First-principles data

According to HSE06 on r²SCAN geometries, an H atom (of a hydroxyl; nearest O at 0.987 and 1.90 Å; its O has Zn at 2.08 Å (which has 4 O), Zn at 2.08 Å (4 O), In at 2.17 Å (6 O)) at interstitial H (charge +1; as a hydroxyl; nearest metals Zn at 2.5 Å, Zn at 2.5 Å, In at 2.6 Å, In at 2.7 Å and In at 2.8 Å) in amorphous In-Ga-Zn oxide (In:Ga:Zn = 1:3:2) (remark: such values missed their lab check, which had only other elements; a learned potential made the glass) has a C_Q(²H) of 0.230 MHz and a η_Q of 0.02.